{"compound": "Lu-doped monoclinic HfO₂ (P21/c) with Lu on 6.25% of cation sites and charge-compensating vacancies on 1.56% of O sites", "system": "clamped to the polar phase's (111) plane at +2% biaxial strain, in its own lowest orientation, one quasi-random Hf30Lu2O63 cell", "method": "r2SCAN+rVV10", "remark": "not checked against measurements", "min(apc, bpc, cpc) [Å]": 4.950, "median of the three pseudocubic lattice parameters [Å]": 5.110, "longest cell edge in the pseudocubic setting [Å]": 5.306}
{"compound": "Pbcn-phase Hf₀.₅Zr₀.₅O₂ with Y and Ta substituting 6.25% and 6.25% of the cations, respectively", "system": "clamped to the polar phase's (001) plane at -2% biaxial strain, in its own lowest orientation, one quasi-random Hf14Zr14Y2Ta2O64 cell", "method": "r²SCAN", "remark": "not checked against measurements", "min(apc, bpc, cpc) [Å]": 4.960, "median of the three pseudocubic lattice parameters [Å]": 5.167, "longest cell edge in the pseudocubic setting [Å]": 5.760}
{"compound": "Hf₀.₅Zr₀.₅O₂ in the polar orthorhombic Pca2_1 phase", "system": "clamped to the polar phase's (101) plane at +2% biaxial strain, in its own lowest orientation, one quasi-random Hf16Zr16O64 cell", "method": "GGA-PBEsol", "remark": "not checked against measurements", "min(apc, bpc, cpc) [Å]": 5.064, "median of the three pseudocubic lattice parameters [Å]": 5.135, "longest cell edge in the pseudocubic setting [Å]": 5.250}
{"compound": "Ca/W co-doped tetragonal ZrO₂ (P42/nmc) with 3.12% Ca and 3.12% W on the cation sites", "system": "stress-free, one quasi-random Zr30CaWO64 cell", "method": "LDA", "remark": "not checked against measurements", "min(apc, bpc, cpc) [Å]": 5.037, "median of the three pseudocubic lattice parameters [Å]": 5.049, "longest cell edge in the pseudocubic setting [Å]": 5.104}
{"compound": "polar orthorhombic Hf₀.₅Zr₀.₅O₂ (space group 29) with cation-site Sr at 3.12% and compensating O vacancies on 1.56% of the O sublattice", "system": "clamped to the polar phase's (001) plane at -2% biaxial strain, in its own lowest orientation, one quasi-random Zr16Hf15SrO63 cell", "method": "r²SCAN", "remark": "not checked against measurements", "min(apc, bpc, cpc) [Å]": 4.956, "median of the three pseudocubic lattice parameters [Å]": 5.172, "longest cell edge in the pseudocubic setting [Å]": 5.298}
{"compound": "antipolar Pbca-ZrO₂ with 12.5% of the host cations replaced by gallium and 3.12% of the oxygen sites left vacant to compensate", "system": "clamped to the polar phase's (111) plane at 0% biaxial strain, in its own lowest orientation, one quasi-random Zr28Ga4O62 cell", "method": "r²SCAN", "remark": "not checked against measurements", "min(apc, bpc, cpc) [Å]": 5.036, "median of the three pseudocubic lattice parameters [Å]": 5.086, "longest cell edge in the pseudocubic setting [Å]": 5.255}
{"compound": "non-polar orthorhombic (Pbcn) HfO2 with Sc on 6.25% of the cation sites and H on 3.12% of the anion sites", "system": "stress-free, one quasi-random Hf30Sc2O62H2 cell", "method": "LDA", "remark": "not checked against measurements", "min(apc, bpc, cpc) [Å]": 4.887, "median of the three pseudocubic lattice parameters [Å]": 5.143, "longest cell edge in the pseudocubic setting [Å]": 5.628}
{"compound": "antipolar orthorhombic Hf₀.₅Zr₀.₅O₂ (space group Pbca) in which scandium substitutes for 6.25% of the cations and hydrogen for 3.12% of the anions", "system": "stress-free, one quasi-random Hf15Zr15Sc2O62H2 cell", "method": "r2SCAN+rVV10", "remark": "not checked against measurements", "min(apc, bpc, cpc) [Å]": 5.009, "median of the three pseudocubic lattice parameters [Å]": 5.069, "longest cell edge in the pseudocubic setting [Å]": 5.230}
{"compound": "carbon-doped ZrO₂, monoclinic P21/c polymorph, 1.56% anion-site substitution, 1.56% of O sites vacant as compensation", "system": "stress-free, Zr32CO62 cell", "method": "r2SCAN+rVV10", "remark": "not checked against measurements", "min(apc, bpc, cpc) [Å]": 5.145, "median of the three pseudocubic lattice parameters [Å]": 5.223, "longest cell edge in the pseudocubic setting [Å]": 5.318}
{"compound": "O-deficient orthorhombic Pca2_1 HfO₂ with uncompensated vacancies on 1.56% of the O sites", "system": "clamped to the polar phase's (001) plane at 0% biaxial strain, in its own lowest orientation, Hf32O63 cell", "method": "r2SCAN+rVV10", "remark": "not checked against measurements", "min(apc, bpc, cpc) [Å]": 5.017, "median of the three pseudocubic lattice parameters [Å]": 5.035, "longest cell edge in the pseudocubic setting [Å]": 5.230}
{"compound": "lanthanum and tungsten co-doped Hf₀.₅Zr₀.₅O₂, monoclinic P21/c polymorph, 6.25% and 3.12% of cation sites respectively", "system": "stress-free, one quasi-random Zr15Hf14La2WO64 cell", "method": "r2SCAN+rVV10", "remark": "not checked against measurements", "min(apc, bpc, cpc) [Å]": 5.147, "median of the three pseudocubic lattice parameters [Å]": 5.240, "longest cell edge in the pseudocubic setting [Å]": 5.299}
{"compound": "polar orthorhombic ZrO₂ (space group 29) with cation-site Nd at 6.25% and compensating O vacancies on 1.56% of the O sublattice", "system": "clamped to the polar phase's (111) plane at 0% biaxial strain, in its own lowest orientation, one quasi-random Zr30Nd2O63 cell", "method": "LDA", "remark": "not checked against measurements", "min(apc, bpc, cpc) [Å]": 5.040, "median of the three pseudocubic lattice parameters [Å]": 5.075, "longest cell edge in the pseudocubic setting [Å]": 5.228}
{"compound": "polar orthorhombic (Pca21) HfO2 with La on 12.5% of the cation sites and compensating vacancies on 3.12% of the O sites", "system": "clamped to the polar phase's (001) plane at +2% biaxial strain, in its own lowest orientation, one quasi-random Hf28La4O62 cell", "method": "GGA-PBEsol", "remark": "not checked against measurements", "min(apc, bpc, cpc) [Å]": 5.040, "median of the three pseudocubic lattice parameters [Å]": 5.193, "longest cell edge in the pseudocubic setting [Å]": 5.366}
{"compound": "tetragonal (P42/nmc) HfO2 with Se on 1.56% of the anion sites", "system": "stress-free, Hf32O63Se cell", "method": "LDA", "remark": "not checked against measurements; the tetragonal cell is distorted, and is tetragonal only on average", "min(apc, bpc, cpc) [Å]": 5.040, "median of the three pseudocubic lattice parameters [Å]": 5.069, "longest cell edge in the pseudocubic setting [Å]": 5.181}
{"compound": "Ti-substituted Pca2₁ ZrO₂, 12.5% of cation sites", "system": "clamped to the polar phase's (111) plane at +2% biaxial strain, in its own lowest orientation, one quasi-random Zr28Ti4O64 cell", "method": "r2SCAN+rVV10", "remark": "not checked against measurements; the best-oriented polar phase is strongly distorted", "min(apc, bpc, cpc) [Å]": 5.049, "median of the three pseudocubic lattice parameters [Å]": 5.083, "longest cell edge in the pseudocubic setting [Å]": 5.336}
{"compound": "calcium and tantalum co-doped Hf₀.₅Zr₀.₅O₂, antipolar orthorhombic phase (Pbca), at 3.12% and 6.25% of cation sites, respectively", "system": "stress-free, one quasi-random Zr15Hf14Ta2CaO64 cell", "method": "r2SCAN+rVV10", "remark": "not checked against measurements", "min(apc, bpc, cpc) [Å]": 5.010, "median of the three pseudocubic lattice parameters [Å]": 5.067, "longest cell edge in the pseudocubic setting [Å]": 5.238}